| Compound | Symmetry | Case | Method | Remark | Result |
|---|---|---|---|---|---|
| Si0.5Ge0.5(100) with Si–OH and Ge–H on every dimer, alternating sides along the dimer row | - | F atom (in F4S, which has no bond to the surface; bonded to S; accepting an H bond from O; one of 2 alike) of reacted SF6 (split into F4S (with no bond to the surface) and 2 × F (on Si)), surface coverage 0.82 nm⁻² | r2SCAN on r2SCAN+rVV10 geometries | one random arrangement of the alloy; other products may be lower; less sure, as electrons probably drifted into a level that the hole pulls down | final-state Bader charge of F, including the core-hole charge 0.01 e; increase in the adsorbate's Bader electron population with the core hole (an overestimate of the charge transfer) 0.16 |
| amorphous In-Ga oxide (In:Ga = 1:5) | - | O atom (bonded to 2 In and 1 Ga; to 2 In and 2 Ga without the defect; 2.08 Å from the defect) at interstitial H (charge +1; as a hydroxyl; nearest metals Ga at 2.4 Å, Ga at 2.5 Å, Ga at 2.9 Å, In at 3.0 Å and Ga at 3.1 Å) | r2SCAN meta-GGA | such values missed their lab check; a learned potential made the glass; includes a lasting rearrangement of the glass | ¹⁷O QCC (C_Q) -3.50 MHz; electric-field-gradient (EFG) asymmetry η 0.66 |
| SrF2(111) | - | reaction Sr* + 2 F* + en(g) → Sr vacancy + SrF2(en)(g) (en = ethylenediamine) at a top Sr atom (originally bonded to 7 F), 1.29 nm² cell | rev-vdW-DF2//r2SCAN+rVV10 | not checked against measurements | overall reaction energy per atom removed 4.87 eV |
| hydroxylated monoclinic HfO2(-111) surface (2.3 terminal OH/nm², 2.3 bridging OH/nm²) | - | C atom (bonded to 4 C; one of 2 alike) of intact adsorbed 2,2,6,6-tetramethyl-3,5-heptanedione (enol), surface coverage 0.57 nm⁻² | r2SCAN on r2SCAN+rVV10 geometries | at best metastable, as a reacted form is lower | ground-state Bader charge of C 0.07 e; final-state Bader charge of C, including the core-hole charge -1.00 e; increase in the adsorbate's Bader electron population with the core hole (an overestimate of the charge transfer) 0.09; range of initial-state C 1s core-level shifts among like atoms (max − min) 0.12 eV |
| Ge(100)-(2×1):H, one H per surface dimer atom | - | reaction Ge-H* + SiH2(NEt2)2 → Ge-NEt2* + SiH3(NEt2) (ligand's swap with surface hydrogen), 1.28 nm² surface cell | r2SCAN+rVV10 | - | ΔE_ZPE of the intrinsic activation barrier (adsorbed state → TS) -0.01 eV; ΔZPE of the transition state relative to the separated reactants 0.00 eV; zero-point vibrational contribution to ΔE_ads in the pre-reaction state 0.00 eV; change in the reaction energy on including ZPE, for separated reactants going to separated products -0.02 eV |
| interstitial phosphorus just below the platinum (111) surface | - | energetically most favourable site up to 2.15 Å into the slab, at 2.1 P atoms per square nanometre | rev-vdW-DF2 | - | P z-coordinate relative to the top atoms of the clean slab (positive towards vacuum) -0.68 angstrom; distance between P and the closest Pt atom 2.22 angstrom; AIM atomic charge q_P 0.86 e |
| 4H-silicon carbide | P6_3mc | zinc-on-silicon substitution, Si_h site, net magnetic moment 1 μB when the charge is -1 and 0 μB when it is -2 | HSE06 hybrid DFT | - | offset ΔQ of the potential energy curve minima for charge states -1 and -2 1.00 amu^½ Å; max. atomic displacement, -1/-2 0.09 angstrom |
| β-Si3N4(0001) with OH and NH coverages of 6.0 and 6.0 nm⁻² | - | etch step (*N)2(*NH)Si(OH) + HF(g) + NH3(g) → (*N)(*NH)SiF(OH) + *NH + NH3(g) (HF breaking the Si-N back bond (to *N), with NH3 as the proton's relay), 1.50 nm² surface cell | HSE06-D3(BJ)//r2SCAN+rVV10 | r2SCAN+rVV10 missed its lab check on barriers; a higher saddle may lie on the way; the saddle covers only a later part of the step; the surface is metastable, as it has a lower form | ETS (relative to separated reactants) 0.14 eV |
| product adduct in the gas-phase ligand-exchange reaction of RhCl3 with GeH4 to give RhHCl2 and GeH3Cl | - | singlet spin state | ωB97X-D3(BJ) | - | germanium–chlorine distance for the bond that the reaction forms 2.19 angstrom; Mayer bond index of the Ge-Cl bond that the reaction creates 0.84 |
| Mg_6 on clean tetragonal W2N(001) (β-Mo2N structure) | - | lowest-energy geometry found, no chemical reaction with the support | RPBE | the same calculation in r2SCAN+rVV10 missed its lab check; a larger cell may hold a lower, longer shape; the surface is metastable, as it has a lower form | energy released per atom when isolated adatoms aggregate into the cluster (positive if exothermic) 0.30 eV; ΔE for detaching one adatom to infinite separation on the surface 0.29 eV; formation energy per metal atom (reference: bulk metal) -0.40 eV; Eb/n relative to isolated gas-phase atoms (positive = bound) 1.74 eV; fragmentation energy into adsorbed clusters of 4 and 2 atoms 0.34 eV; fragmentation energy into adsorbed clusters of 3 and 3 atoms 0.53 eV |
| beryllium | P6_3/mmc | under (0001)[1-100] shear, all other stress components relaxed | r2SCAN meta-GGA | - | normal strain εn across the shear plane at γ = 14.9% 1.6 %; normal strain εn across the shear plane at γ = 15.8% 1.7 %; normal strain εn across the shear plane at γ = 17.5% 1.9 % |
| gas-phase formation of RhCl4F2 and HF from RhCl3F3 and HCl by protonolysis | - | - | PW6B95-D3(BJ)//ωB97X-D3(BJ) | the same calculation in ωB97M-V missed its lab check on transition metals' reaction enthalpies; a ground state's spin is unsure; a species has a lower, rearranged form | enthalpy of reaction at 298 K -75.3 kJ mol⁻¹ |
| transition state for diffusion of N into the Al-terminated γ-TiAl(110) surface | - | indices of the four-atom cell, the most weakly bound atom of an adsorbed layer of 4.4 N atoms/nm² (3 per cell), with the others left on the surface, between its most stable site up to 2.15 Å deep and that 2.15 to 5 Å deep | rev-vdW-DF2 | - | N z-coordinate relative to the top atoms of the clean slab (positive towards vacuum) -1.97 angstrom; distance between N and the closest Al atom 1.87 angstrom; distance between N and the closest Ti atom 1.98 angstrom; nearest-neighbor N–N distance between this atom and the rest of the layer 2.81 angstrom; AIM atomic charge q_N -2.17 e |
| the gas-phase protolysis Si(OCH3)4 + CH3SH → Si(OCH3)3(SCH3) + CH3OH | - | - | r2SCAN-D4//ωB97X-D3(BJ) | - | enthalpy of reaction at 298 K 56.1 kJ mol⁻¹ |
| the gas-phase oxidative addition IrH(CO)3 + CH3CH2I → IrH(C2H5)I(CO)3 | - | - | PBE0-D3(BJ)//ωB97X-D3(BJ) | the same calculation in ωB97M-V missed its lab check on activation energies; backside and radical paths weren't searched | enthalpic barrier at 298 K from infinitely separated reactants along the singlet reaction path 96.4 kJ mol⁻¹ |
| gaseous InHF | - | name: fluorohydridoindium | G0W0@ωB97X-D3(BJ)//ωB97X-D3(BJ) | not checked against measurements | ionization energy of occupied level 1, counted from the highest, degenerate levels grouped 8.8 eV; ionization energy of occupied level 2, counted from the highest, degenerate levels grouped 11.8 eV; ionization energy of occupied level 3, counted from the highest, degenerate levels grouped 12.6 eV; ionization energy of occupied level 4, counted from the highest, degenerate levels grouped 13.0 eV; ionization energy of occupied level 5, counted from the highest, degenerate levels grouped 13.3 eV; ionization energy of occupied level 6, counted from the highest, degenerate levels grouped 14.5 eV |
| amorphous multicomponent oxide with In, Ga and Zn cations in a mole ratio of 2:1:1 | - | In atom (neighbours O at 2.08, 2.10, 2.12 and 2.14 Å; nearest metal Ga at 2.99 Å; 1.84 Å from the defect) at an O vacancy with one H 3.4 Å away (charge 0; as H on metal; the missing O was bonded to 3 In and 1 Zn; the metals nearest to the vacant site are Ga at 1.7 Å, In at 1.8 Å, In at 2.3 Å, Zn at 2.9 Å and In at 3.6 Å) | LAK on r2SCAN geometries | not checked against measurements; a learned potential made the glass; the isotropic part lacks core polarization; this form is never the stable one in HSE06 | A_iso(¹¹⁵In) 451 MHz; ¹¹⁵In hyperfine interaction along the principal axis of weakest coupling 423 MHz; A_mid(¹¹⁵In) (hyperfine principal value of intermediate magnitude) 426 MHz; largest-magnitude eigenvalue of the In-115 hyperfine matrix 504 MHz |
| polar orthorhombic (Pca21) HfO2 with Ba on 6.25% of the cation sites and compensating vacancies on 3.12% of the O sites | - | (111) film at -2% biaxial strain, one quasi-random Hf30Ba2O62 cell, lowest unconstrained path found for polarization reversal in 32 formula units | DFT (PBEsol) | not checked against measurements; the path passes a structure below both polar states | energy barrier to polarisation reversal, ΔEb 15.9 meV per formula unit |
| step CH3OH* + Cl* → CH3O* + HCl* on Mo(110) with a preadsorbed Cl coverage of 8.9 nm⁻² | - | surface cell area 1.12 nm² | harmonic transition-state theory on optB88-vdW//rev-vdW-DF2 | the same calculation in rev-vdW-DF2 missed its lab check on clean surfaces' barriers; the layer rearranges into a higher form than its reference, and a lower one may exist; the saddle has no imaginary mode on a rigid slab | log10 of the backward rate constant in site⁻¹ s⁻¹ at 300 °C and unit coverages 3.4 |
| indium vacancy with incorporated hydrogen near the interface between amorphous HfO2 and the amorphous In2O3 beneath it | - | 0.8 Å into the a-In2O3 from interface 1 | HISS | one site in one model; includes a wider rearrangement of the stack; not checked against measurements | binding energy of H relative to a free H atom (positive if bound), charge state +2 before and after binding 4.77 eV; binding energy of H relative to a free H atom (positive if bound), Fermi level at the VBM of amorphous In2O3 6.07 eV; H binding energy with EF at midgap of a-In2O3 (free-atom reference, positive = bound) 4.77 eV |
| reaction Ni(tmeda)Cl2(g) + 2/3 NH3(g) → Ni(s) + tmeda(g) + 1/3 N2(g) + 2 HCl(g) | - | tmeda: tetramethylethylenediamine | ωB97M-V with measured sublimation enthalpies | this method missed its lab check | reaction enthalpy ΔH at T = 298 K 1.54 eV |
| In substituting for Hf near the a-HfO2/a-In3GaZn2O8 interface | - | 2.1 Å deep in the a-HfO2 layer measured from interface 2, bonded to 7 O | TASK | one site in one model; shallow levels aren't counted | preferred charge state for a Fermi level at the valence band top of amorphous In3GaZn2O8 1 e; stable charge state at the CBM of amorphous In3GaZn2O8 -1 e |
| orthorhombic Hf0.5Zr0.5O2(100) on amorphous SiO2 | - | Si atom (bonded to 4 O at 1.58 to 1.69 Å; 2.7 Å from the defect's centre; 1.0 Å into the amorphous SiO2 from the interface) at an O vacancy with added H (charge +1; 0.4 Å into the orthorhombic Hf0.5Zr0.5O2 from the interface) in a stack | r2SCAN ΔSCF on HSE06 geometries | atoms' shifts narrowly missed their lab check; one small model of the interface; the alloy is an ordered stand-in; includes a wider rearrangement of the stack; the frozen core made Si's shifts 12% too large in test molecules | ΔBE (Si 2p, same atom, with defect minus without) 0.56 eV |
| polar orthorhombic (Pca21) Hf0.5Zr0.5O2 with Lu on 6.25% of the cation sites and compensating vacancies on 1.56% of the O sites | - | clamped to the polar phase's (111) plane at 0% biaxial strain, in its own lowest orientation, one quasi-random Hf15Zr15Lu2O63 cell | r2SCAN meta-GGA | not checked against measurements | shortest pseudocubic lattice parameter 5.063 angstrom; intermediate pseudocubic lattice parameter 5.108 angstrom; largest of the three pseudocubic cell lengths 5.266 angstrom |
| amorphous multicomponent oxide with In, Ga and Zn cations in a mole ratio of 2:1:2 | - | 91 O atoms, defect-free quenched configuration #5 | r2SCAN with semicore states | such values missed their lab check; a learned potential made the glass | average absolute nuclear quadrupole coupling constant C_Q of ¹⁷O across all sites 3.42 MHz; average absolute nuclear quadrupole coupling constant (C_Q) of ¹⁷O for the 38 sites with 3-fold metal coordination 4.55 MHz; average absolute nuclear quadrupole coupling constant (C_Q) of ¹⁷O for the 53 sites with 4-fold metal coordination 2.61 MHz |
| amorphous Zn2SiO4 network | - | reaction Zn-O + HF → Zn-F + H-O of one molecule with one Zn-O bond, for one 2.04 Å bond chosen for a low-energy transition state, attacked Zn bonded to 5 O, leaving O bonded to 1 Si and 2 Zn at 104° and 125° to that bond | r2SCAN+rVV10 | a learned potential made the glass; other bonds change too; the molecule falls apart with no barrier | ZPE correction to ΔE_rxn (relative to the separated gas molecule and glass) 0.10 eV |
| rutile germania | - | boron-on-oxygen substitution | HSE06 hybrid DFT | the host's gap may be too narrow | transition level ε(3+/+) measured from the VBM 3.01 eV; transition level ε(3+/+) measured down from the CBM 0.77 eV |
| zirconium disilicide | Cmcm | boron interstitial migration, kick-out configuration with B in place of Si at the energy minimum, taken at the highest saddle for 3D migration, with 3 Si and 3 Zr around B | r2SCAN meta-GGA | - | ħω_min of the three B normal modes (frozen host) 49 meV; energy quantum of the second-highest of the three localised boron vibrations with the host held fixed 67 meV; highest of the three localised-mode energies of boron (frozen host) 93 meV |
| rutile (titanium dioxide) | - | cobalt-on-titanium substitution, charge +2, spin 3/2, about Cs symmetry, nucleus: O with 3 Ti at 1.91 to 2.01 Å, 4.36 Å from the atom with the most spin, mean of 2 alike | HSE06 hybrid DFT | a lower, rearranged state exists | principal component of A(¹⁷O) with the smallest absolute value -0.10 MHz; ¹⁷O A-tensor eigenvalue of intermediate magnitude -0.15 MHz; largest-magnitude principal value of the ¹⁷O hyperfine tensor -3.19 MHz; core correction A1c to the ¹⁷O Fermi-contact hyperfine coupling 0.75 MHz |
| cubic gallium arsenide | - | selenium–hydrogen defect pair (Se_As–H_i), charge 0, C3v symmetry, local vibrational mode: the highest of 2, mainly a stretch of Ga-H | r2SCAN meta-GGA | - | mode frequency (harmonic) 1718 cm-1; harmonic mode frequency ω (64-site supercell, Brillouin zone sampled at one point) 1720 cm-1; harmonic frequency with the defect's H replaced by D 1222 cm-1 |
| gaseous TaCl4(OMe) | - | name: tetrachloro(methoxo)tantalum | binary-encounter-Bethe (BEB) theory on G0W0 levels//ωB97X-D3(BJ) | not checked against measurements | electron-impact total ionization cross section (TICS) at 100 eV 21.8 Å²; electron-impact total ionization cross section (TICS) at 200 eV 17.1 Å²; electron-impact total ionization cross section (TICS) at 500 eV 9.96 Å²; electron-impact total ionization cross section (TICS) at 1000 eV 6.01 Å² |
| aqueous etch step in which H3PO4 breaks the Si-O bond of the Sn-silicate cluster SiF3-OSn(OH)3 | - | microsolvated by 3 extra waters, 1 mol/L etchant, associative route | r2SCAN-D4/SMD//B3LYP-D4 | this method missed its lab check; includes the metal's uptake of water; the metal may hold too few waters; forms with a further bridge, which can be much lower, were left out | reactant-complex free energy at 25 °C, referenced to the free reactants -61.7 kJ mol⁻¹; ΔG of TS1 for Si-O bond formation at 25 °C with respect to the separate reactants -26.9 kJ mol⁻¹; relative Gibbs energy of intermediate 1 (adduct, 25 °C, separated reactants = 0) -56.0 kJ mol⁻¹; relative Gibbs energy of TS2 (2 H transfers, 25 °C, separated reactants = 0) -33.1 kJ mol⁻¹; G_rel of intermediate 2 (adduct, 25 °C, reference: reactants at infinite separation) -38.8 kJ mol⁻¹; G_rel of the 3rd TS (Si-O bond-forming step, T = 25 °C, zero at separated reactants) -28.2 kJ mol⁻¹ |